Simulation summary

formula	symmetry	case	method	result	expt.
Fe3Ge	Pm-3m	double counting: fixed, kelvin: 600	r²SCAN+DMFT at 600 K with a fixed double counting, paramagnetic	DMFT gap in the paramagnetic phase 0.0 eV; largest long-time local moment (z component, paramagnetic DMFT) 1.67 Bohr magnetons; largest unscreened (instantaneous) local moment along one axis within DMFT 2.27 Bohr magnetons	-
Li3NbO3	R3, No. 146	spin-paired calculation	r²SCAN	formation energy per atom -2.20 eV atom⁻¹	-
CuNi2CrO6	I41/amd, No. 141	-	r²SCAN+U	calculated density 5.30 g/cm3; decomposition energy (negative if stable) 111 meV per atom	-
Mg4SnB2	P-3m1, No. 164	-	r²SCAN	calculated density 3.31 g/cm3; decomposition energy (negative if stable) 130 meV per atom; E_coh 3.27 eV atom⁻¹; density of states at the Fermi level 0.36 per eV per atom	-
BaPbO3	Imma	-	r²SCAN	calculated density 8.26 g/cm3; decomposition energy (negative if stable) -30 meV per atom; E_coh 4.59 eV atom⁻¹	BaPbO3 (perovskite type): density 8.352 g/cm³ (X-ray cell volume)
SrScO	P2/c	-	r²SCAN	calculated band gap 0.00 eV	-
CuInZrTe4	P2/m	-	r²SCAN+rVV10	calculated density 6.09 g/cm3; decomposition energy (negative if stable) 72 meV per atom; E_coh 3.82 eV atom⁻¹; density of states at the Fermi level 0.16 per eV per atom	-
BiRhRuO6	C2, No. 5	-	r²SCAN+rVV10	calculated density 8.13 g/cm3; decomposition energy (negative if stable) 37 meV per atom; E_coh 4.71 eV atom⁻¹; density of states at the Fermi level 0.21 per eV per atom	-
Mn2SiO5	Pnnm, No. 58	-	r²SCAN+U	highest magnetic moment on any atom 3.31 Bohr magnetons; magnetisation μ0M 0.00 T; energetic preference for ferromagnetism over the lowest-lying alternative ordering -29.9 meV per magnetic atom	-
GaCrMoTe4	R3m	-	r²SCAN+rVV10	V/N 26.0 Å³/atom	-
arsenic triselenide (As2Se3)	C2/m, No. 12	(1 0 1) facet	r²SCAN+rVV10	surface energy γ 0.25 J/m²	-
FeNi3Al2	P-3m1, No. 164	-	r²SCAN	formation energy per atom -0.46 eV atom⁻¹	-